Computed values

compound, system, theory, remark, shortest bond length O-Zr [Å], longest bond length O-Zr [Å], bond length O-Si (to the adsorbate) [Å]
(-111)-oriented monoclinic ZrO2 after surface hydroxylation (4.5 × 10¹⁴ OH/cm² in bridging sites), "surface O atom (bonded to 3 Zr, and to Si of the adsorbate; 0.9 Å below the adsorbate-free surface's top heavy atom) beside intact adsorbed Si2H6, adsorbed at a surface density of 0.75 × 10¹⁴ per cm²", r2SCAN+rVV10, a bond of the surface opens, 2.23, 2.33, 1.88